Calculations on a freestanding (100)-oriented antipolar Pbca HfO2 thin film with a thickness of 2 cation layers (orientation given in the axes of a 10.0 × 5.2 × 5.0 Å cell, both faces clean) with r²SCAN on r²SCAN+rVV10 geometries (remark: not checked against measurements; it may have no barrier to the lower form; only metastable) yield a surface energy σ (mean of both faces) of 1.95 J/m^2, an energy measured from that of the bulk P21/c monoclinic structure of 1643.7 meV per cation and an absolute difference in E_vac between the top and bottom surfaces of 0.00 eV.
With r²SCAN on r²SCAN+rVV10 geometries, we obtain for a free-standing (001) slab of tetragonal (P42/nmc) Hf0.5Zr0.5O2 with 6 cation layers (uncapped, strained -1.5% along both in-plane axes, Hf and Zr each occupying every other cation plane, face indexed on a 3.6 × 3.6 × 5.2 Å lattice) (remark: not checked against measurements; it may have no barrier to the lower form; only metastable) a surface energy σ (mean of both faces, relative to the equally strained crystal) of 1.39 J/m^2, a total energy minus that of the strain-free bulk P21/c structure of 510.2 meV per cation and an absolute difference in E_vac between the top and bottom surfaces of 0.00 eV.
With LDA on r²SCAN+rVV10 geometries, we obtain for a free-standing (01-11) La2O3 slab (hexagonal, P-3m1) comprising 6 cation layers (indexed on a 3.9 × 3.9 × 6.1 Å cell, 2×1 supercell, 1 × (3 O replaced by 2 N) on each face per 55 Å² cell) (remark: not checked against measurements) a surface energy σ (mean of both faces, relative to the crystal and free NH3 and H2O at 0 K) of 2.92 J/m^2, an energy relative to the bulk hexagonal (P-3m1) phase and free NH3 and H2O at 0 K of 829.8 meV per cation, a ΔE_rxn for the bare film reacting with NH3 to release H2O, per 3 O exchanged for 2 N (negative = exothermic) of 7.037 eV and an absolute difference in E_vac between the top and bottom surfaces of 0.00 eV.
Calculations on a free-standing (001) slab of tetragonal (P42/nmc) ZrO2 with 2 cation layers (H2O adsorbed on both surfaces at 2 per 26 Å² each, indexed to lattice parameters 3.6, 3.6 and 5.2 Å) with r²SCAN+rVV10 (remark: this method missed its lab check; it may have no barrier to the lower form; only metastable) yield a surface energy σ (mean of both faces, relative to the crystal and free H2O at 0 K) of -0.01 J/m^2 and a total-energy change on adsorption per H2O added to the pristine slab (negative if stabilizing) of -1.242 eV.
With PBEsol on r²SCAN+rVV10 geometries, we obtain for an unsupported orthorhombic GeO2(001) film (α-PbO2 type, Pbcn, 6 cation layers) (4.3 × 5.3 × 4.8 Å cell setting, 2×1 lateral supercell, uptake of 2 HF per 46 Å² of each surface) (remark: not checked against measurements) a surface energy σ (mean of both faces, relative to the crystal and free HF at 0 K) of 0.25 J/m^2, a ΔE vs. bulk rutile (P42/mnm) + free HF at 0 K of 157.3 meV per cation, a ΔE_bulk of the parent crystal vs. rutile (P42/mnm) of 98.0 meV per cation and a total-energy change on adsorption per HF added to the pristine slab (negative if stabilizing) of -1.402 eV.